| Compound | Symmetry | System | Theory | Remark | Result | measured |
|---|---|---|---|---|---|---|
| PbSnSSe | R3m | +1.6% uniaxial strain along [1-100] | vdW-DF2 | - | lowest zone-center optical phonon frequency (negative if imaginary) 25.46 cm-1 | - |
| lanthanum tin nitride LaSnN | P4/nmm | - | HSE | - | lowest zone-center optical phonon frequency (negative if imaginary) 20.19 cm-1 | - |
| vanadium copper arsenide VCuAs | P4/nmm | - | DFT-LDA | - | density of states N(E) averaged over approximately EF ± 0.4 eV 0.594 states/eV per atom | - |
| iridium nitride IrN2 | Pnnm | - | HSE | - | volume per atom 8.9 Å3/atom | - |
| lanthanum gold germanide La2AuGe | Fm-3m | - | MS2 | - | density of states N(E) averaged over approximately EF ± 0.2 eV 1.148 states/eV per atom; average electron speed at the Fermi level 2.477 10⁵ m/s | - |
| Nb2MoO8 | P1 | +0.8% biaxial strain in the (001) plane | r²SCAN | - | computed band gap 2.43 eV | - |
| calcium cadmium arsenide Ca3Cd2As4 | C2/m | at the lattice parameters of Ca3Cd2P4 | PET-OMat-S (machine-learned potential) | - | lowest zone-center optical phonon frequency (negative if imaginary) 57.97 cm-1 | - |
| lithium sodium oxide LiNaO | P4/nmm | - | HSE | - | volume per atom 12.3 Å3/atom | - |
| lithium rhodium nickel carbide LiRh2NiC | P4/mmm | - | HSE | - | bulk modulus B0 199 GPa | - |
| Na3AsS4 | Pmn2_1 | - | r²SCAN | doubtful | me* 0.73 m_0 | - |
| CdBr2 | R-3m | - | HSE06+D3(BJ) | - | computed band gap 4.09 eV | - |
| copper indium gallium sulfide Cu2InGaS4 | I-4 | - | WC | - | computed band gap 0.56 eV | - |
| Cu2In intermetallic | Fd-3m | - | WC | - | ΔEf -0.03 eV per atom | Cu2In (η, P63/mmc): formation enthalpy = -24 kJ/mol |
| BeZn4Se2Te3 | Cm | - | r²SCAN | without LO-TO splitting | highest Γ-point phonon frequency 470 cm-1 | - |
| Zn5HgS2Te4 | P3m1 | - | GGA-PBEsol | - | volume per atom 25.9 Å3/atom | - |
| In5GaAs3PSb2 | P1 | +2.4% biaxial strain in the (010) plane, other dimensions held | r²SCAN | - | nearest-neighbor distance averaged over all atoms 2.628 Å; min. Ga–1NN distance 2.468 Å; distance from gallium to the furthest atom in its first coordination sphere 2.555 Å | - |